Formula, Symmetry, Functional, Formation energy [eV per atom]
K2RuO2, I4/mmm, HSE06+D3, -1.0